hydrogenated amorphous silicon carbide (SiC:H) with 42% H (modelled as Si40C44H60), reaction Si-C + H2S → Si-SH + H-C of one molecule with one Si-C bond, at one 1.86 Å bond picked as typical, with the attacked Si bonded to 1 H and 3 C, and the leaving C to 4 Si at angles of 95°, 104° and 109° to the bond
functional: r2SCAN on r2SCAN+rVV10 geometries
remark: barely checked against measurements; the glass is a bond-switching model; probably about 0.2 eV too low, to judge by coupled cluster on molecules
transition state energy ETS (referenced to the free gas and pristine glass): 3.62 eV
Ea (from the molecule's lowest state next to the bond): 2.79 eV

OH-terminated α-Al2O3(0001) with a bridging-OH coverage of 15.3 per nm², reaction O-H* + (O)2HfCl2* → (O)3HfCl* + HCl (later ligand exchange; following O-H* + HfCl4 → O-HfCl3* + HCl and then O-H* + O-HfCl3* → (O)2HfCl2* + HCl; the grafted Hf is bonded to two O and one OH of the surface), 1.37 nm² surface cell
functional: transition-state theory on RPBE//r2SCAN+rVV10
remark: r2SCAN+rVV10 missed its lab check on barriers; a lower path may exist; may be largely strain; the products lie above the transition state; the saddle may be that of another motion
base-10 logarithm of the barrier-crossing rate constant in s⁻¹ at 100 °C: -6.3
base-10 logarithm of the barrier-crossing rate constant in s⁻¹ at 200 °C: -1.9
base-10 logarithm of the barrier-crossing rate constant in s⁻¹ at 300 °C: 0.9
base-10 logarithm of the barrier-crossing rate constant in s⁻¹ at 400 °C: 2.9

AlN(10-10), with one NH2 on each top Al and one H on each top N, recoil ejection of NH2 from the surface, kick along the outward normal to the group NH2 as a whole, which has 1 N-Al bond to the surface and whose N lies 0.77 Å below the highest atom, 0.93 nm² cell at 0 K, one trajectory after a recoil of 5.448 eV
functional: r2SCAN molecular dynamics
potential energy change at 6.89 fs: 1.23 eV
potential energy change at 14.95 fs: 2.65 eV
potential energy change at 25.42 fs: 3.64 eV
potential energy change at 38.92 fs: 4.30 eV
potential energy change at 55.42 fs: 4.62 eV
potential energy change at 73.42 fs: 4.62 eV

low-cristobalite SiO2(101) (single-silanol coverage: 4.9 nm⁻²), band of the symmetric N-C stretch of CH3 bonded to N (the higher in wavenumber of 2 such; 2 modes per cell) at the reacting site after the step Al-O-H* + Hf(NMe2)4 → Al-O-Hf(NMe2)3* + HNMe2 (earlier: AlMe3 monomer binds at O-H and loses Me as CH4, then H2O replaces the grafted group's Me with OH, releasing CH4 (twice)), cell area 1.6 nm²
functional: r2SCAN+rVV10
remark: not checked against measurements; the product may have lower forms
infrared intensity I⊥ (per cell, field perpendicular to the surface plane): 130 km/mol

monoclinic HfO2 (P21/c), Ca_{Hf}-V_{O} associate, oxygen site having 3 hafnium neighbours, mean distance 2.08 Å, excess of spin-up over spin-down worth 1 μB at charge +1 and 0 μB at charge 0
functional: r2SCAN
remark: one charge is never the lowest (negative U); one charge would lose its carrier to a band; the host also self-traps holes; such energies were too low in their lab check
vertical photoionization energy for hole emission from charge state +1: 0.88 eV

OOH adsorbed at Ru(0001) with 1.9 nm⁻² of pre-adsorbed chd, 1.59 nm² cell, chd: 1,3-cyclohexadiene
functional: r2SCAN+rVV10//rev-vdW-DF2
remark: the same calculation in rev-vdW-DF2 missed its lab check on clean surfaces; an adsorbed state may be short-lived; a bond is so stretched that an adsorbate may be little more than its pieces; includes a transfer of charge that depends on the cell, and is probably overstated; the clean surface was searched harder than the layer; the clean surface's cell may differ in width
E_ads − E_ads(clean surface), positive if weaker: 0.23 eV

a single Cl adatom on Ag(110)
functional: transition-state theory on r2SCAN+rVV10
remark: this method missed its lab check on barriers; only a scale, as the barrier is under 3 kT
hopping rate per path in the easiest direction at 25 °C: 1.1e+11 s⁻¹
hopping rate per path in the easiest direction at 100 °C: 1.2e+11 s⁻¹
hopping rate per path in the easiest direction at 250 °C: 1.4e+11 s⁻¹
hopping rate per path in the easiest direction at 400 °C: 1.6e+11 s⁻¹

hydroxylated (0001) slab of hexagonal La2O3 (OH coverage: 10.0 nm⁻²), Al atom (in C2H5Al; bonded to C, and to 3 O of the surface) of the adsorbed product of the step O-H* + O-AlEt2* → (O)2AlEt* + C2H6 (earlier: AlEt3 monomer binds at O-H and loses Et as C2H6), coverage = 0.83/nm2
functional: r2SCAN ΔSCF on r2SCAN+rVV10 geometries
remark: not checked against measurements; one of several forms of this termination; the surface is metastable, as it has a lower form; the product may have lower forms; a little less sure, as it converged slowly
shift in Al 2p3/2 binding energy from that of Al bonded to 3 C in triethylaluminium vapour: -2.78 eV
final-state (screening) part of the Al 2p3/2 shift (relative to Al bonded to 3 C in gaseous AlEt3): -1.06 eV